DFT results

GaAl3As4 (Cm, no. 8)
functional: PET-OMAD-S (machine-learned potential)
G_Hill: 35.17 GPa
isotropic Young's modulus in the Voigt–Reuss–Hill (VRH) scheme: 90.17 GPa
ν (Hill average): 0.282
H_V (empirical estimate): 5.310 GPa
speed of sound (longitudinal, polycrystalline): 5.323 km/s
v_t (polycrystal): 2.933 km/s

Ti2CuPdAl2 (C2/m)
functional: PBEsol
electronic density of states near the Fermi level (within about 0.2 eV): 0.904 states/eV per atom
spin polarization P close to the Fermi level: 0.77 %
G_Hill: 79.72 GPa
isotropic Young's modulus in the Voigt–Reuss–Hill (VRH) scheme: 201.3 GPa
largest atomic spin magnetic moment: 0.750 μB
ν (Hill average): 0.263

27R-SiC, (0001) in-plane biaxial strain of -0.8%
functional: r²SCAN
low-frequency dielectric constant: 9.9
lab value: unstrained SiC (α, P63mc): static permittivity = 9.7 (static (0 Hz))

YPd (Cmcm, no. 63)
functional: r²SCAN
remark: without LO-TO splitting
maximum zone-center phonon frequency (no LO-TO splitting): 169 cm^-1

Sn3Bi2Se6 (P-31m, no. 162)
functional: r²SCAN
electronic density of states near the Fermi level (within about 0.4 eV): 0.109 states/eV per atom
largest normal-mode wavenumber at the simulation cell's Brillouin-zone center: 153.9 cm^-1

Fr2MoOI5 (I4mm, no. 107), uniaxial strain ∥ [110]: -1.5%
functional: r²SCAN
remark: not the ground state
net magnetic moment μ: 0.11 Bohr magnetons per atom

Mo3WN2 (Pmm2, no. 25), uniaxial strain ∥ [001]: +2%, transverse dimensions constant
functional: PBEsol
remark: without LO-TO splitting
maximum zone-center phonon frequency (no LO-TO splitting): 562 cm^-1

Rb2Li2HfSe4 (C222, no. 21)
functional: r²SCAN
remark: doubtful: two programs disagree under PBEsol
m_e*: 1.12 m₀

Sc4CuRu3 (Im-3m, no. 229)
functional: PET-OMAD-S (machine-learned potential)
v_t (polycrystal): 2.733 km/s
Debye temperature Θ_D from the average sound velocity: 361.8 K

Zr4InGa (I422)
functional: SCAN
remark: doubtful: it includes the strain energy of another functional's geometry
formation energy per atom: -0.42 eV/atom

YAuZn2Ge (I4mm, no. 107)
functional: AM05
cell volume per atom: 18.3 Å^3/atom

GaNbO4 (C2/m), +4.5% biaxial strain in the (010) plane
functional: HSE06
remark: without LO-TO splitting
maximum zone-center phonon frequency (no LO-TO splitting): 887 cm^-1

Pt2CuAl (P4/mmm, no. 123)
functional: r²SCAN
cell volume per atom: 13.8 Å^3/atom

CsZn4BiAs2 (P4/mmm, no. 123)
functional: r²SCAN
lowest optical phonon frequency at Γ (imaginary shown as negative): -41.54 cm^-1

GaAlN2 (Pmmn), +1.5% shear strain between [010] and [001]
functional: PBEsol+D3(BJ)
computed band gap: 2.06 eV

Ga2Al2PSb3 (R3m, no. 160)
functional: LDA
formation energy per atom: -0.19 eV/atom